r2SCAN meta-GGA run on Zn4B6O12S in I-43m finished: magnetic moment = 0.0 μB/atom